Simulation summary

## fluorinated (-111) surface of monoclinic HfO2 with 18.3 F atoms per nm², surface Hf atom (bonded to 3 O and 4 F, and to N of the adsorbate; 2.2 Å below the adsorbate-free surface's top heavy atom) beside intact adsorbed N2H4, adsorbed at an areal density of 0.76/nm²
PBEsol ΔSCF on r2SCAN+rVV10 geometries results
remark: its lab check passed, but had no case like this; the surface is metastable, as it has a lower form; a bond of the surface opens; less sure for a transition metal in a compound
EB(Hf 4f7/2) − EB(substrate Hf 4f7/2): 0.83 eV